Calculated properties

tetragonal CrV5W4(101) surface [#123], slab thickness = 11.8 Å | HSE | computed E_g 0.00 eV